Computed values

Compound, Space group, Functional, Net moment [μB per atom]
W2CoAg, Pmmm, DFT-PBEsol, 0.12
V₂Te₃, R3̄, DFT-PBEsol, 0.79